* C<sub>6</sub>H<sub>8</sub>N<sub>2</sub>Se<sub>2</sub> [P2<sub>1</sub>/c]: PBEsol+D3 direction-averaged hole mass m<sub>h</sub> (harmonic mean) 2.708 mₑ
* SnPt<sub>2</sub>O<sub>6</sub> [C2/m]: LDA (remark: doubtful) direction-averaged hole mass m<sub>h</sub> (harmonic mean) 2.151 mₑ
* Be<sub>3</sub>PbS<sub>4</sub> [P-43m]: r²SCAN direction-averaged hole mass m<sub>h</sub> (harmonic mean) 0.647 mₑ
* Sn2LaTaO6 [R-3]: TASK direction-averaged hole mass m<sub>h</sub> (harmonic mean) 0.763 mₑ, median optical transition energy E<sub>med</sub> 7.607 eV
* PbMnMgF<sub>6</sub> [P312]: PBEsol (remark: doubtful) direction-averaged hole mass m<sub>h</sub> (harmonic mean) 5.609 mₑ
* AgCuAl<sub>2</sub>S<sub>4</sub> [I-42m], 10 GPa: PBEsol direction-averaged hole mass m<sub>h</sub> (harmonic mean) 0.538 mₑ
* Cs2SnCl5Br [I4mm]: r²SCAN+D3(BJ) (remark: doubtful) direction-averaged hole mass m<sub>h</sub> (harmonic mean) 1.490 mₑ
* Pb<sub>3</sub>MgS<sub>4</sub> [P4/mmm], (001) plane strained biaxially by +3%: r²SCAN direction-averaged hole mass m<sub>h</sub> (harmonic mean) 0.165 mₑ, strain-induced change in total energy 18.23 meV per atom, ⟨σ<sub>∥</sub>⟩ (tension positive) 3.660 GPa
* Li<sub>2</sub>Ta<sub>2</sub>SeTe<sub>3</sub> [P3m1]: MN15-L (remark: doubtful) direction-averaged hole mass m<sub>h</sub> (harmonic mean) 0.421 mₑ
* LaYO<sub>3</sub> [P2/c]: r²SCAN (remark: doubtful) direction-averaged hole mass m<sub>h</sub> (harmonic mean) 1.248 mₑ
* PtZnPb2O6 [R3]: r²SCAN (remark: doubtful: the gap is so narrow that the bands may be inverted) direction-averaged hole mass m<sub>h</sub> (harmonic mean) 1.571 mₑ
* CO<sub>2</sub>-III [Cmce], 4 GPa: PBEsol+D3(BJ) direction-averaged hole mass m<sub>h</sub> (harmonic mean) 2.296 mₑ